Simulation summary

RhCaF6 (R-3) by BLYP → largest local spin magnetic moment μ_spin 0.672 μ_B
IrLi4O4 (I4/m), (110)-oriented surface, film thickness 10.1 Å by GGA-PBEsol (remark: not the ground state; doubtful: two programs disagree under PBEsol) → largest local spin magnetic moment μ_spin 1.349 μ_B
Ni3Fr2S4 (Fmmm), (110)-oriented surface, film thickness 7.6 Å by HSE → largest local spin magnetic moment μ_spin 0.805 μ_B
NiMnNa2O4 (P2/m) by r²SCAN → largest local spin magnetic moment μ_spin 2.880 μ_B
CrRbI3 (P-1) by r²SCAN → largest local spin magnetic moment μ_spin 3.814 μ_B
Mg2PN3 (Cmc2_1), point defect Re(Mg), 1 out of 16 by GGA-PBEsol (remark: doubtful: two programs disagree under PBEsol) → largest local spin magnetic moment μ_spin 1.363 μ_B
RhCs2F4Cl2 (I4/mmm), (100)-oriented surface, film thickness 13.8 Å by BEEF-vdW → largest local spin magnetic moment μ_spin 0.723 μ_B
MnTl2SiSe4 (I-42m) by LDA (remark: not the ground state) → largest local spin magnetic moment μ_spin 4.640 μ_B
WMn2Ba3O9 (P-3m1) by r2SCAN+rVV10 → largest local spin magnetic moment μ_spin 3.576 μ_B
MnCsAs (P4/nmm) by HSE → largest local spin magnetic moment μ_spin 4.126 μ_B
CuFr2F5 (P4/mmm) by r²SCAN (remark: doubtful: the smearing may have much effect on the result) → largest local spin magnetic moment μ_spin 1.185 μ_B
chromium dibromide (P4_2/mnm), (001)-oriented surface, film thickness 9.4 Å by HSE → largest local spin magnetic moment μ_spin 3.799 μ_B
TiZr3O8 (P-43m), point defect Nb(Ti), 1 out of 4 by r²SCAN (remark: doubtful: the run may have ended in a false, metastable or unconverged electronic or spin state) → largest local spin magnetic moment μ_spin 0.494 μ_B
Pb2As3O6Br (P2_1/m), point defect Sn(As) (site 1 of 3), 1 out of 12 by r2SCAN+rVV10 (remark: doubtful: differences from other cells or methods may come from unequal k-meshes, smearings or other settings) → largest local spin magnetic moment μ_spin 0.130 μ_B
SnMn2F6 (P-31m), (11-20)-oriented surface, film thickness 11.1 Å by GGA-PBEsol → largest local spin magnetic moment μ_spin 4.306 μ_B
CrTl2AgCl6 (C2/m), (010)-oriented surface, film thickness 13.8 Å by HISS → largest local spin magnetic moment μ_spin 2.868 μ_B